Calculated properties

1. second transition state in the aqueous cleavage of the In-O bond of [In(OH)3-OSi(OH)3]⁻ (a cluster model of a silicate of In) by HF2⁻, 3 further explicit waters, etchant at 1 mol/L, a path on which the metal first binds the new group; at this point: In-F forms: ωB97M-V/SMD//B3LYP-D4 (remark: continuum solvation is poor at so high a charge) bond order (Wiberg) of the In–O linkage to the departing fragment 0.43, IAO net charge q(In) of the central atom 1.54 e, IAO partial charge of the leaving oxygen atom -1.05 e, Wiberg bond order (WBO) of the forming indium–fluorine bond 0.09
2. the second intermediate in the aqueous cleavage of the In-O bond of In(OH)2(H2O)-OSn(OH)3 (a cluster model of an oxide of In, Ga, Zn or Sn, such as IGZO or ITO) by HF2⁻, 3 further explicit waters, etchant at 1 mol/L, a path on which the metal first binds the new group; at this point: with the bond whole and a new group other than water on the metal: ωB97M-V/SMD//B3LYP-D4 bond order (Wiberg) of the In–O linkage to the departing fragment 0.28, IAO net charge q(In) of the central atom 1.60 e, IAO partial charge of the leaving oxygen atom -0.87 e
3. the second transition state in the aqueous cleavage of the In-O bond of In(OH)2(H2O)-OIn(OH)2(H2O) (a cluster model of In2O3) by HO2⁻ (keeping its O-O bond), 3 further explicit waters, etchant at 1 mol/L, a path on which the metal first binds the new group; at this point: 2 H transfers: ωB97M-V/SMD//B3LYP-D4 bond order (Wiberg) of the In–O linkage to the departing fragment 0.36, IAO net charge q(In) of the central atom 1.55 e, IAO partial charge of the leaving oxygen atom -0.91 e
4. transition state in the aqueous cleavage of the In-O bond of [In(OH)3-OSi(OH)3]⁻ (a cluster model of a silicate of In) by OH⁻, 3 further explicit waters, etchant at 1 mol/L, hydrolysis; at this point: In-O breaks: ωB97M-V/SMD//B3LYP-D4 (remark: continuum solvation is poor at so high a charge) bond order (Wiberg) of the In–O linkage to the departing fragment 0.08, IAO net charge q(In) of the central atom 1.56 e, IAO partial charge of the leaving oxygen atom -1.07 e
5. first intermediate in the aqueous cleavage of the In-O bond of In(OH)2(H2O)-OIn(OH)2(H2O) (a cluster model of In2O3) by HO2⁻ (keeping its O-O bond), 3 further explicit waters, etchant at 1 mol/L, a path on which the metal first binds the new group; at this point: with the bond whole and a new group other than water on the metal: ωB97M-V/SMD//B3LYP-D4 bond order (Wiberg) of the In–O linkage to the departing fragment 0.38, IAO net charge q(In) of the central atom 1.56 e, IAO partial charge of the leaving oxygen atom -0.91 e
6. intermediate for In-O bond breaking in aqueous HCl etching of In$_{2}$O$_{3}$ (cluster model InF$_{2}$(H$_{2}$O)-OIn(OH)$_{2}$(H$_{2}$O)), 3 further explicit waters, etchant at 1 mol/L, its parts already together, a path on which the metal first binds the new group; at this point: with the bond whole and a new group other than water on the metal: ωB97M-V/SMD//B3LYP-D4 bond order (Wiberg) of the In–O linkage to the departing fragment 0.35, IAO net charge q(In) of the central atom 1.50 e, IAO partial charge of the leaving oxygen atom -0.90 e, In-Cl WBO (newly formed bond) 0.64
7. intermediate for In-O bond breaking in aqueous HF etching of In$_{2}$O$_{3}$ (cluster model In(OH)F(H$_{2}$O)-OIn(OH)$_{2}$(H$_{2}$O)), 3 further explicit waters, etchant at 1 mol/L, a path on which the metal first binds the new group; at this point: with the bond whole and a new group other than water on the metal: ωB97M-V/SMD//B3LYP-D4 bond order (Wiberg) of the In–O linkage to the departing fragment 0.35, IAO net charge q(In) of the central atom 1.62 e, IAO partial charge of the leaving oxygen atom -0.91 e
8. first intermediate in the aqueous cleavage of the In-O bond of In(OH)2(H2O)-OGa(OH)2(H2O) (a cluster model of an oxide of In, Ga, Zn or Sn, such as IGZO or ITO) by HF2⁻, 3 further explicit waters, etchant at 1 mol/L, a path on which the metal first binds the new group; at this point: with the bond whole and a new group other than water on the metal: ωB97M-V/SMD//B3LYP-D4 bond order (Wiberg) of the In–O linkage to the departing fragment 0.33, IAO net charge q(In) of the central atom 1.59 e, IAO partial charge of the leaving oxygen atom -0.88 e, In-F WBO (newly formed bond) 0.43